Computed values

According to HSE12, a HgMg2S3(010) slab [Fdd2, No. 43] (18.2-Å-thick slab) has a computed band gap of 3.3 eV.

At the rev-vdW-DF2 level, copper-site platinum in CuRu3Ta2Ti2 [R3m, No. 160] (1/4 substitution) (remark: doubtful: it includes the strain energy of another functional's geometry) shows a substitutional energy of -1.0 eV.